Computed values

We ran r²SCAN on an O atom (bonded to 1 In and 3 Zn; 3.45 Å from the defect) at an O vacancy holding two H (charge +2; as one H on metal and a hydroxyl; the missing O was bonded to 3 In and 1 Zn; nearest metals In at 2.0 Å, In at 2.5 Å, In at 2.6 Å, Zn at 2.6 Å and In at 3.6 Å) in amorphous In-Ga-Zn oxide (In:Ga:Zn = 5:1:3) (remark: not checked against measurements; a learned potential made the glass; without the cell's charged background, about 0.2 eV higher per unit of positive charge; with the core hole its sign may differ) and found that its initial-state contribution to the O 1s binding energy shift from the average over O atoms in the defect-free film is 0.10 eV and its initial-state ΔBE(O 1s) vs. the same atom without the defect is 0.35 eV.
When an O atom (bonded to 4 In; 3.55 Å from the defect) at interstitial H (charge +1; as a hydroxyl; nearest metals Zn at 2.1 Å, Zn at 2.4 Å, In at 2.6 Å, In at 2.7 Å and Zn at 2.7 Å) in amorphous In-Zn oxide (In:Zn = 1:3) is calculated with r²SCAN (remark: not checked against measurements; a learned potential made the glass; includes a lasting rearrangement of the glass; without the cell's charged background, about 0.2 eV higher per unit of positive charge; with the core hole its sign may differ), the initial-state contribution to the O 1s binding energy shift from the average over O atoms in the defect-free film is -0.04 eV and the initial-state ΔBE(O 1s) vs. the same atom without the defect is -0.12 eV.
When atomic H adsorbed on Ir(111) precovered with 2.9 CH2CHCH2 per nm² (1.03 nm² cell) is calculated with rev-vdW-DF2, the total net Bader charge summed over the adsorbate atoms is -0.12 e, the work-function difference between the surface with and without the adsorbate is 0.04 eV and the highest harmonic vibrational frequency of the adsorbate is 2084 cm⁻¹.
We ran r2SCAN ΔSCF on r2SCAN+rVV10 geometries on a Cl atom (bonded to Si) of intact adsorbed SiCl2 on bare Ru(0001) surface (coverage = 0.99/nm2) (remark: not checked against measurements; at best metastable, as a reacted form is lower) and found that its Cl 2p3/2 binding energy plus the adsorbate-free surface's work function minus the 2p3/2 binding energy of Cl bonded to Si in gaseous SiCl2 is -2.34 eV, its initial-state term of ΔEB(Cl 2p3/2) relative to Cl attached to Si in SiCl2 gas, after adding the work function Φ of the adsorbate-free surface is -0.08 eV and its Cl 2p3/2 final-state shift (screening part only) vs. Si-bonded Cl in SiCl2(g), after adding the adsorbate-free surface work function is -2.26 eV.
When Si4O5N2 (amorphous) (across 5 models of 110 atoms each) is calculated with PBE0-D3(BJ) on r2SCAN+rVV10 geometries (remark: a learned potential made the glass), the calculated Eg at Γ (median, tail states counted) is 6.07 eV.
When AlH2(iPr-amd) adsorbed on Cu(111) (iPr-amd: N,N'-diisopropylacetamidinate) is calculated with rev-vdW-DF2 (remark: some starts fell apart, so it may be short-lived), the largest Al-H bond length inside the adsorbate is 1.79 Å.
When a free-standing 0.95 nm diameter [100] nanowire of RhAl (Pm-3m) (16 atoms per repeat, as Al8Rh8, 300 K, current along the wire) is calculated with PBEsol on rescaled r2SCAN geometries (remark: not checked against measurements), the Sharvin conductance at a Fermi-level offset of -0.2 eV is 8.86 G₀, the Sharvin conductance at a Fermi-level offset of -0.1 eV is 8.45 G₀, the Sharvin conductance at a Fermi-level offset of +0.1 eV is 6.44 G₀ and the Sharvin conductance at a Fermi-level offset of +0.2 eV is 5.32 G₀.
When one palladium atom incorporated on the scandium sublattice of Al3Sc at 0.2 Å below the Al/Sc-terminated (111) face is calculated with rev-vdW-DF2 (remark: this method missed its lab check on pure metals), the energy to replace one scandium atom with palladium using the elemental solids as reservoirs is 0.53 eV and the energy of the impurity at this site relative to the same kind of site 4.9 Å deep (negative means more stable here) is -0.72 eV.
We ran rev-vdW-DF2 on r2SCAN+rVV10 geometries on the reaction Zn-O + H2O → Zn-OH + H-O of one molecule with one Zn-O bond in Zn2SiO4 (amorphous) (lowest among the bonds of this kind examined) (remark: barely checked against measurements; a learned potential made the glass; probably about 0.2 eV too low, to judge by coupled cluster on molecules; the search is unsure in glasses with a metal; the molecule may have easier ways to react; the attacked bond doesn't fully break) and found that its transition-state energy relative to the gas-phase molecule and pristine glass is -0.53 eV.
We ran PBEsol ΔSCF on r2SCAN geometries on an Al_{Hf}-F_{O} pair in ordered Hf0.5Zr0.5O2 (Pc) (polar orthorhombic phase, Hf and Zr in alternate (001) planes, charge 0, on the O site with 2 Hf at 2.04 to 2.13 Å and 1 Zr at 2.17 Å, atom: Hf with 6 O at 2.01 to 2.25 Å and 1 F at 2.39 Å, 2.4 Å from the defect) (remark: such values missed their lab check, which had only other elements; the frozen core may make Hf's shifts 10 to 20% too large) and found that its Hf 4f binding energy shift with respect to the pristine bulk is 0.20 eV.
We ran r2SCAN+rVV10 on a single Rh adatom on Rh(111) with Ge in a quarter of its top layer (remark: not checked against measurements; the slab's magnetism may be an artefact; the added element's arrangement is assumed) and found that its adatom migration barrier for hopping in the most favourable direction is 0.616 eV and its Ea for exchange with a surface atom is 1.039 eV.
We ran GGA-PBEsol on perovskite-type SrTiO3 in which indium replaces 1 of the titanium atoms and fluorine replaces 1 of the oxygen atoms in 8 formula units (lowest-energy config. found, stress = 0, SG P1, pseudocubic a ≤ b ≤ c, single domain, 0 K, const. strain) (remark: the same calculation in r2SCAN+rVV10 missed its lab check; seems to include a switch that may be irreversible; the cell is polar, so this may be a frozen ferroelectric's response; omits the quantum motion that keeps real SrTiO3 non-polar) and found that its dielectric constant along a between fields of ±1 MV/cm is 207, its induced polarization P_ind (1 MV/cm, E ∥ a, stiffer sense) is 6.91 μC cm⁻², its volumetric energy density on charging to 1 MV cm⁻¹ in the dielectrically stiffer sense along a is 3.08 J/cm³, its field-induced polarization along a at 1 MV/cm (softer sense) is 29.53 μC cm⁻² and its energy storage density (ESD) at 1 MV/cm in the softer of the ±a directions is 4.98 J/cm³.